With r²SCAN, we obtain for VN on GaAs(001) an interfacial energy σ of 1.20 J/m².
With r²SCAN, we obtain for a Mg$_2$Er contact to AlGaN$_2$ (000$\bar{1}$) an interfacial energy σ of -0.45 J/m².
Calculations on a Ga contact to Cd$_2$SeTe (001) with r²SCAN yield an interfacial energy σ of 0.35 J/m².
Calculations on an Yb$_3$Ge$_5$ contact to GaN (000$\bar{1}$) with r²SCAN yield an interfacial energy σ of 1.47 J/m².